compound, symmetry, system, method, remark, result, lab value
ordered Si0.5Sn0.5, Pm-3m, -, r2SCAN meta-GGA, -, density 5.764 g/cm³; mean distance to the nearest neighbour 3.017 Å; lattice constant a 3.484 Å; shortest distance from Sn to another atom 3.017 Å, -
MnFePtNi5, Imma, -, DFT (PBE), -, density 10.40 g/cm³; mean distance to the nearest neighbour 2.508 Å; lattice constant a 7.235 Å; lattice constant b 7.273 Å; lattice constant c 7.277 Å, -
NaCl-type lithium hydride, -, uniaxially strained by +3% along [110], DFT (PBE), -, density 0.805 g/cm³; mean distance to the nearest neighbour 1.989 Å; shortest distance from H to its first shell of neighbours 1.989 Å; longest distance from H to its first shell of neighbours 2.030 Å; mean transverse strain -0.195 %, "unstrained LiH (Fm-3m): density = 0.77 g/cm³ (293 K, approximate)"
HfSSe, P3m1, -, PBE+D3(BJ), -, density 7.007 g/cm³; mean distance to the nearest neighbour 2.579 Å; lattice constant a 3.656 Å; lattice constant c 5.927 Å; mean distance from the Hf site to its 6 nearest neighbours 2.601 Å, -
Hf2Ti2CN3, R3m, -, r2SCAN meta-GGA, -, density 9.760 g/cm³; mean distance to the nearest neighbour 2.191 Å; lattice constant a 3.131 Å; lattice constant c 30.47 Å; mean distance from the Hf site to its 6 nearest neighbours 2.232 Å, -
Pb4HgSe5, I4/mmm, -, DFT (PBEsol), -, density 8.622 g/cm³; mean distance to the nearest neighbour 2.913 Å; lattice constant a 4.284 Å; lattice constant c 29.89 Å; mean distance from the Hg site to its 6 nearest neighbours 2.956 Å, -
TaVN2, P3m1, -, DFT (PBE), -, density 9.056 g/cm³; mean distance to the nearest neighbour 1.953 Å; lattice constant a 3.317 Å; lattice constant c 10.01 Å; mean distance from the V site to its 4 nearest neighbours 1.951 Å, -
Ge2C, P-3m1, -, DFT (PBE), -, density 4.901 g/cm³; mean distance to the nearest neighbour 2.109 Å; lattice constant a 3.716 Å; lattice constant c 8.911 Å; mean distance from the C site to its 4 nearest neighbours 2.130 Å, -
Sm2ZnVO6, P4/mmm, -, DFT (PBEsol), -, density 7.508 g/cm³; mean distance to the nearest neighbour 2.020 Å; lattice constant a 3.814 Å; lattice constant c 7.801 Å; mean distance from the Sm site to its 12 nearest neighbours 2.725 Å, -
Pt3NiGeSi3, Pm, -, r2SCAN meta-GGA, -, density 11.33 g/cm³; mean distance to the nearest neighbour 2.377 Å; lattice constant a 5.526 Å; lattice constant b 3.566 Å; lattice constant c 5.957 Å; β of the conventional cell 90.05 °, -
ordered FeGa0.5Al0.5, P4/mmm, -, DFT (PBE), -, density 7.211 g/cm³; mean distance to the nearest neighbour 2.496 Å; lattice constant a 2.889 Å; lattice constant c 5.749 Å; mean distance from the Fe site to its 12 nearest neighbours 2.626 Å, -
ordered In0.75Ga0.25Se, I-42m, -, DFT (PBEsol), -, density 5.931 g/cm³; mean distance to the nearest neighbour 2.670 Å; lattice constant a 7.918 Å; lattice constant c 6.521 Å; mean distance from the Se site to its 2 nearest neighbours 2.529 Å, -
SnSiO4, R-3m, -, DFT (PBE), -, density 2.611 g/cm³; mean distance to the nearest neighbour 1.741 Å; lattice constant a 5.581 Å; lattice constant c 29.82 Å; mean distance from the Sn site to its 4 nearest neighbours 1.889 Å, -
CuCr2S4, C2/m, -, DFT (PBE), not the ground state, density 4.578 g/cm³; mean distance to the nearest neighbour 2.318 Å; lattice constant a 12.52 Å; lattice constant b 3.356 Å; lattice constant c 5.680 Å; β of the conventional cell 115.9 °, -
fcc platinum, -, -, DFT (PBE), -, density 20.81 g/cm³; mean distance to the nearest neighbour 2.803 Å; lattice constant a 3.964 Å; shortest distance from Pt to another atom 2.803 Å, "density = 21.45 g/cm³ (native platinum), a = 3.924 Å (fcc, 298 K)"
lanthanum niobate, P21, -, DFT (PBEsol), -, density 6.327 g/cm³; mean distance to the nearest neighbour 2.000 Å; lattice constant a 5.226 Å; lattice constant b 5.383 Å; lattice constant c 5.518 Å; β of the conventional cell 90.59 °, "LaNbO4 (monoclinic, C2/c): density = 5.906 g/cm³ (powder, X-ray density, XRD unit cell)"